## polar o-Hf₀.₅Zr₀.₅O₂ co-doped on the cation sublattice with Lu (12.5%) and Nb (12.5%), σ = 0, Hf₁₂Zr₁₂Lu₄Nb₄O₆₄ SQS (one configuration), monodomain, direction 1 = longest axis, direction 3 = +P defined from the fluorite structure
PBEsol results
remark: not checked against measurements
piezoelectric coefficient e33: -1.50 C m⁻²
piezoelectric coefficient e31: -1.93 C m⁻²
piezoelectric coefficient e32: -1.69 C m⁻²
piezoelectric coefficient e15: -0.31 C m⁻²
piezoelectric coefficient e24: 0.79 C m⁻²

## polar o-ZrO₂ co-doped on the cation sublattice with Lu (6.25%) and Nb (6.25%), σ = 0, Zr₂₈Lu₂Nb₂O₆₄ SQS (one configuration), monodomain, direction 1 = longest axis, direction 3 = +P defined from the fluorite structure
r2SCAN results
remark: not checked against measurements
piezoelectric coefficient e33: -1.52 C m⁻²
piezoelectric coefficient e31: -2.18 C m⁻²
piezoelectric coefficient e32: -1.95 C m⁻²
piezoelectric coefficient e15: -0.33 C m⁻²
piezoelectric coefficient e24: 0.78 C m⁻²

## wz-AlN with a cation-site Sc concentration of 33.3%, no applied stress, one SQS realization with cell contents Al₃₂Sc₁₆N₄₈, uniformly poled (one domain)
HSE06 results
piezoelectric coefficient e33: 2.53 C m⁻²
piezoelectric coefficient e31: -0.74 C m⁻²
piezoelectric coefficient e15: -0.23 C m⁻²
effective piezoelectric stress coefficient e31,f of a clamped film: -2.37 C m⁻²

## Li/Zr co-substituted wurtzite GaN with cation-site fractions of 12.5% Li and 25% Zr, no applied stress, one SQS realization with cell contents Ga₃₀Zr₁₂Li₆N₄₈, uniformly poled (one domain)
LDA results
remark: not checked against measurements
piezoelectric coefficient e33: 2.87 C m⁻²
piezoelectric coefficient e31: -0.62 C m⁻²
piezoelectric coefficient e15: -0.25 C m⁻²
effective piezoelectric stress coefficient e31,f of a clamped film: -2.37 C m⁻²

## polar o-ZrO₂ co-doped on the cation sublattice with Ca (3.12%) and Mo (3.12%), σ = 0, Zr₃₀CaMoO₆₄ SQS (one configuration), monodomain, direction 1 = longest axis, direction 3 = +P defined from the fluorite structure
r²SCAN+rVV10 results
remark: not checked against measurements
piezoelectric coefficient e33: -1.86 C m⁻²
piezoelectric coefficient e31: -2.35 C m⁻²
piezoelectric coefficient e32: -2.15 C m⁻²
piezoelectric coefficient e15: -0.32 C m⁻²
piezoelectric coefficient e24: 0.77 C m⁻²

## wurtzite-structure GaN with 12.5% cation-site occupancy by germanium and 4.17% charge-compensating metal-site vacancies, no applied stress, one SQS realization with cell contents Ga₄₀Ge₆N₄₈, uniformly poled (one domain)
r2SCAN results
remark: not checked against measurements
piezoelectric coefficient e33: 0.74 C m⁻²
piezoelectric coefficient e31: -0.36 C m⁻²
piezoelectric coefficient e15: -0.28 C m⁻²
effective piezoelectric stress coefficient e31,f of a clamped film: -0.53 C m⁻²

## Li/P co-substituted wurtzite AlN with cation-site fractions of 12.5% Li and 12.5% P, no applied stress, one SQS realization with cell contents Al₃₆Li₆P₆N₄₈, uniformly poled (one domain)
HSE06 results
remark: not checked against measurements
piezoelectric coefficient e33: 1.51 C m⁻²
piezoelectric coefficient e31: -0.60 C m⁻²
piezoelectric coefficient e15: -0.34 C m⁻²
effective piezoelectric stress coefficient e31,f of a clamped film: -1.17 C m⁻²

## wurtzite Al0.75Sc0.25N with Y on 8.33% of the cation sites, (0001) film at -3% biaxial strain, one quasi-random Al32Sc12Y4N48 cell, single domain
r2SCAN results
remark: not checked against measurements
piezoelectric coefficient e33: 1.54 C m⁻²
piezoelectric coefficient e31: -0.79 C m⁻²
piezoelectric coefficient e15: -0.53 C m⁻²
effective piezoelectric stress coefficient e31,f of a clamped film: -1.50 C m⁻²

## aluminum- and germanium-doped Pca2_1 Hf₀.₅Zr₀.₅O₂ with the two dopants on 12.5% and 6.25% of the cation sites respectively and 3.12% of the O sites vacant for charge compensation, σ = 0, Hf₁₃Zr₁₃Al₄Ge₂O₆₂ SQS (one configuration), monodomain, direction 1 = longest axis, direction 3 = +P defined from the fluorite structure
PBEsol results
remark: not checked against measurements; the polar phase is strongly distorted
piezoelectric coefficient e33: -1.60 C m⁻²
piezoelectric coefficient e31: -1.68 C m⁻²
piezoelectric coefficient e32: -1.27 C m⁻²
piezoelectric coefficient e15: -0.26 C m⁻²
piezoelectric coefficient e24: 0.29 C m⁻²

## polar Pca2₁ ZrO₂ containing Ga on 6.25% of cation sites together with compensating O-site vacancies on 1.56% of O sites, Zr₃₀Ga₂O₆₃ SQS (one configuration), (111) film, in-plane strain -1% biaxial, single domain, long axis labelled 1, polarization axis labelled 3 with its sense taken from the fluorite parent
r²SCAN+rVV10 results
remark: not checked against measurements; the polar phase is strongly distorted; functionals disagree widely
piezoelectric coefficient e33: -1.68 C m⁻²

## polar Pca2₁ Hf₀.₅Zr₀.₅O₂ containing Er on 6.25% of cation sites together with compensating O-site vacancies on 1.56% of O sites, Hf₁₅Zr₁₅Er₂O₆₃ SQS (one configuration), (111) film, in-plane strain -2% biaxial, single domain, long axis labelled 1, polarization axis labelled 3 with its sense taken from the fluorite parent
r2SCAN results
remark: not checked against measurements
piezoelectric coefficient e33: -1.53 C m⁻²
piezoelectric coefficient e31: -0.98 C m⁻²
piezoelectric coefficient e32: -1.60 C m⁻²
piezoelectric coefficient e15: -0.11 C m⁻²
piezoelectric coefficient e24: 0.74 C m⁻²

## wz-GaN with a cation-site Gd concentration of 33.3%, no applied stress, one SQS realization with cell contents Ga₃₂Gd₁₆N₄₈, uniformly poled (one domain)
HSE06 results
remark: not checked against measurements
piezoelectric coefficient e33: 1.56 C m⁻²
piezoelectric coefficient e31: -0.63 C m⁻²
piezoelectric coefficient e15: -0.34 C m⁻²
effective piezoelectric stress coefficient e31,f of a clamped film: -1.42 C m⁻²

## wz-ZnO with a cation-site Mg concentration of 66.7%, (0001) film, -2% epitaxial strain, one Mg₃₂Zn₁₆O₄₈ SQS supercell, single-domain state
r²SCAN+rVV10 results
remark: not checked against measurements
piezoelectric coefficient e33: 1.29 C m⁻²
piezoelectric coefficient e31: -0.72 C m⁻²
piezoelectric coefficient e15: -0.55 C m⁻²
effective piezoelectric stress coefficient e31,f of a clamped film: -1.35 C m⁻²

## Ca/Sn co-substituted wurtzite GaN with cation-site fractions of 12.5% Ca and 12.5% Sn, no applied stress, one SQS realization with cell contents Ga₃₆Ca₆Sn₆N₄₈, uniformly poled (one domain)
PBEsol results
remark: not checked against measurements; the gap is narrow, which makes responses unsure
piezoelectric coefficient e33: 1.05 C m⁻²
piezoelectric coefficient e31: -0.46 C m⁻²
piezoelectric coefficient e15: -0.31 C m⁻²
effective piezoelectric stress coefficient e31,f of a clamped film: -0.84 C m⁻²

## wz-GaN with a cation-site Lu concentration of 16.7%, no applied stress, one SQS realization with cell contents Ga₄₀Lu₈N₄₈, uniformly poled (one domain)
r2SCAN results
remark: not checked against measurements
piezoelectric coefficient e33: 1.19 C m⁻²
piezoelectric coefficient e31: -0.48 C m⁻²
piezoelectric coefficient e15: -0.28 C m⁻²
effective piezoelectric stress coefficient e31,f of a clamped film: -0.94 C m⁻²

## polar orthorhombic (Pca21) HfO2 with Mg on 6.25% of the cation sites and compensating vacancies on 3.12% of the O sites, (111) film at +2% biaxial strain, one quasi-random Hf30Mg2O62 cell, single domain, axis 1 the long one and 3 along the polarization as counted from fluorite
r2SCAN results
remark: not checked against measurements
piezoelectric coefficient e33: -0.81 C m⁻²
piezoelectric coefficient e31: -1.64 C m⁻²
piezoelectric coefficient e32: -1.25 C m⁻²
piezoelectric coefficient e15: -0.09 C m⁻²
piezoelectric coefficient e24: 0.70 C m⁻²

## Mg/Mo co-substituted wurtzite GaN with cation-site fractions of 6.25% Mg and 2.08% Mo, no applied stress, one SQS realization with cell contents Ga₄₄Mg₃MoN₄₈, uniformly poled (one domain)
PBEsol results
remark: not checked against measurements
piezoelectric coefficient e33: 0.83 C m⁻²
piezoelectric coefficient e31: -0.44 C m⁻²
piezoelectric coefficient e15: -0.28 C m⁻²
effective piezoelectric stress coefficient e31,f of a clamped film: -0.67 C m⁻²

## Zn/Ti co-substituted wurtzite AlN with cation-site fractions of 16.7% Zn and 16.7% Ti, no applied stress, one SQS realization with cell contents Al₃₂Zn₈Ti₈N₄₈, uniformly poled (one domain)
LDA results
remark: not checked against measurements
piezoelectric coefficient e33: 1.81 C m⁻²
piezoelectric coefficient e31: -0.62 C m⁻²
piezoelectric coefficient e15: -0.28 C m⁻²
effective piezoelectric stress coefficient e31,f of a clamped film: -1.44 C m⁻²

## polar orthorhombic (Pca21) Hf0.5Zr0.5O2 with Ba on 6.25% of the cation sites and compensating vacancies on 3.12% of the O sites, (001) film at +2% biaxial strain, one quasi-random Hf15Zr15Ba2O62 cell, single domain, axis 1 the long one and 3 along the polarization as counted from fluorite
r²SCAN+rVV10 results
remark: not checked against measurements
piezoelectric coefficient e33: -2.16 C m⁻²
piezoelectric coefficient e31: -2.97 C m⁻²
piezoelectric coefficient e32: -2.49 C m⁻²
piezoelectric coefficient e15: -0.70 C m⁻²
piezoelectric coefficient e24: 0.25 C m⁻²

## polar Pca2₁ ZrO₂ containing Zn on 6.25% of cation sites together with compensating O-site vacancies on 3.12% of O sites, σ = 0, Zr₃₀Zn₂O₆₂ SQS (one configuration), monodomain, direction 1 = longest axis, direction 3 = +P defined from the fluorite structure
r²SCAN+rVV10 results
remark: not checked against measurements
piezoelectric coefficient e33: -1.02 C m⁻²
piezoelectric coefficient e31: -0.76 C m⁻²
piezoelectric coefficient e32: -1.52 C m⁻²
piezoelectric coefficient e15: 0.00 C m⁻²
piezoelectric coefficient e24: 0.84 C m⁻²

## wurtzite Al0.75Sc0.25N with Ga on 8.33% of the cation sites, (0001) film at +3% biaxial strain, one quasi-random Al32Sc12Ga4N48 cell, single domain
LDA results
remark: not checked against measurements
piezoelectric coefficient e33: 3.43 C m⁻²
piezoelectric coefficient e31: -0.70 C m⁻²
piezoelectric coefficient e15: -0.12 C m⁻²
effective piezoelectric stress coefficient e31,f of a clamped film: -3.44 C m⁻²

## wurtzite Al0.75Sc0.25N with B on 8.33% of the cation sites, (0001) film at -3% biaxial strain, one quasi-random Al32Sc12B4N48 cell, single domain
LDA results
remark: not checked against measurements
piezoelectric coefficient e33: 1.75 C m⁻²
piezoelectric coefficient e31: -0.62 C m⁻²
piezoelectric coefficient e15: -0.53 C m⁻²
effective piezoelectric stress coefficient e31,f of a clamped film: -1.37 C m⁻²

## polar orthorhombic (Pca21) HfO2 with Ca on 3.12% of the cation sites and compensating vacancies on 1.56% of the O sites, (001) film at +3% biaxial strain, one quasi-random Hf31CaO63 cell, single domain, axis 1 the long one and 3 along the polarization as counted from fluorite
r²SCAN+rVV10 results
remark: not checked against measurements
piezoelectric coefficient e33: -2.54 C m⁻²
piezoelectric coefficient e31: -4.20 C m⁻²
piezoelectric coefficient e32: -2.37 C m⁻²
piezoelectric coefficient e15: -0.80 C m⁻²
piezoelectric coefficient e24: 0.22 C m⁻²

## wurtzite GaN with compensating vacancies on 4.17% of the cation sites and compensating vacancies on 4.17% of the N sites, stress-free, Ga46N46 cell, single domain
LDA results
remark: not checked against measurements
piezoelectric coefficient e33: 0.56 C m⁻²
piezoelectric coefficient e31: -0.76 C m⁻²
piezoelectric coefficient e15: -0.31 C m⁻²
effective piezoelectric stress coefficient e31,f of a clamped film: -0.91 C m⁻²

## Zn/Hf co-substituted wurtzite AlN with cation-site fractions of 8.33% Zn and 8.33% Hf, (0001) film, -3% epitaxial strain, one Al₄₀Zn₄Hf₄N₄₈ SQS supercell, single-domain state
LDA results
remark: not checked against measurements
piezoelectric coefficient e33: 1.38 C m⁻²
piezoelectric coefficient e31: -0.87 C m⁻²
piezoelectric coefficient e15: -0.59 C m⁻²
effective piezoelectric stress coefficient e31,f of a clamped film: -1.33 C m⁻²

## polar orthorhombic (Pca21) HfO2 with Pb on 3.12% of the cation sites and compensating vacancies on 1.56% of the O sites, stress-free, one quasi-random Hf31PbO63 cell, single domain, axis 1 the long one and 3 along the polarization as counted from fluorite
PBEsol results
remark: not checked against measurements
piezoelectric coefficient e33: -1.28 C m⁻²
piezoelectric coefficient e31: -1.56 C m⁻²
piezoelectric coefficient e32: -1.51 C m⁻²
piezoelectric coefficient e15: -0.23 C m⁻²
piezoelectric coefficient e24: 0.65 C m⁻²

## polar orthorhombic (Pca21) Hf0.5Zr0.5O2 with Ti on 6.25% of the cation sites, (001) film at -3% biaxial strain, one quasi-random Hf15Zr15Ti2O64 cell, single domain, axis 1 the long one and 3 along the polarization as counted from fluorite
PBEsol results
remark: not checked against measurements; functionals disagree widely
piezoelectric coefficient e33: -0.35 C m⁻²

## polar Pca2₁ Hf₀.₅Zr₀.₅O₂ containing Gd on 6.25% of cation sites together with compensating O-site vacancies on 1.56% of O sites, Hf₁₅Zr₁₅Gd₂O₆₃ SQS (one configuration), (001) film, in-plane strain +2% biaxial, single domain, long axis labelled 1, polarization axis labelled 3 with its sense taken from the fluorite parent
r²SCAN+rVV10 results
remark: not checked against measurements
piezoelectric coefficient e33: -2.07 C m⁻²
piezoelectric coefficient e31: -2.70 C m⁻²
piezoelectric coefficient e32: -1.94 C m⁻²
piezoelectric coefficient e15: -0.52 C m⁻²
piezoelectric coefficient e24: 0.46 C m⁻²

## wurtzite Al0.67Sc0.33N with Ga on 50% of the cation sites, stress-free, one quasi-random Ga24Sc16Al8N48 cell, single domain
HSE06 results
remark: not checked against measurements
piezoelectric coefficient e33: 1.81 C m⁻²
piezoelectric coefficient e31: -0.57 C m⁻²
piezoelectric coefficient e15: -0.25 C m⁻²
effective piezoelectric stress coefficient e31,f of a clamped film: -1.53 C m⁻²

## Be/Si co-substituted wurtzite AlN with cation-site fractions of 4.17% Be and 4.17% Si, no applied stress, one SQS realization with cell contents Al₄₄Be₂Si₂N₄₈, uniformly poled (one domain)
LDA results
remark: not checked against measurements
piezoelectric coefficient e33: 1.61 C m⁻²
piezoelectric coefficient e31: -0.64 C m⁻²
piezoelectric coefficient e15: -0.33 C m⁻²
effective piezoelectric stress coefficient e31,f of a clamped film: -1.12 C m⁻²

## Mg/Si co-substituted wurtzite GaN with cation-site fractions of 16.7% Mg and 16.7% Si, no applied stress, one SQS realization with cell contents Ga₃₂Mg₈Si₈N₄₈, uniformly poled (one domain)
r2SCAN results
remark: not checked against measurements
piezoelectric coefficient e33: 0.85 C m⁻²
piezoelectric coefficient e31: -0.42 C m⁻²
piezoelectric coefficient e15: -0.28 C m⁻²
effective piezoelectric stress coefficient e31,f of a clamped film: -0.65 C m⁻²

## polar Pca2₁ Hf₀.₅Zr₀.₅O₂ containing La on 6.25% of cation sites together with compensating O-site vacancies on 1.56% of O sites, Hf₁₅Zr₁₅La₂O₆₃ SQS (one configuration), (111) film, in-plane strain -3% biaxial, single domain, long axis labelled 1, polarization axis labelled 3 with its sense taken from the fluorite parent
PBEsol results
remark: not checked against measurements
piezoelectric coefficient e33: -2.06 C m⁻²
piezoelectric coefficient e31: -0.55 C m⁻²
piezoelectric coefficient e32: -1.98 C m⁻²
piezoelectric coefficient e15: 0.12 C m⁻²
piezoelectric coefficient e24: 0.91 C m⁻²